Computed values

formula, symmetry, case, functional, remark, result
SrSiP2, I-42d, holes, r2SCAN with spin–orbit coupling, -, Seebeck coefficient at 300 K (doping 1e+18 per cm³) 397 μV/K; Seebeck coefficient at 300 K (doping 1e+19 per cm³) 207 μV/K; Seebeck coefficient at 300 K (doping 1e+20 per cm³) 68 μV/K
gallium sesquisulfide, "R-3m, no. 166", p-type carriers, r2SCAN with spin–orbit coupling, "The undoped crystal's own electrons and holes change the coefficient by 10 μV/K or more up to 10¹⁹ per cm³ at 600 K and up to 10²⁰ at 900 K, and the second set's often at heavier doping and lower temperature too. Those values, of which some even have their sign reversed, hang on the gap, and on giving electrons and holes the same relaxation time. r2SCAN usually makes a gap too narrow. HSE06 gives these bands a gap of 1.01 eV", Seebeck coefficient at 300 K (doping 1e+18 per cm³) 662 μV/K; Seebeck coefficient at 300 K (doping 1e+19 per cm³) 464 μV/K; Seebeck coefficient at 300 K (doping 1e+20 per cm³) 266 μV/K; Seebeck coefficient at 300 K (doping 1e+21 per cm³) 88 μV/K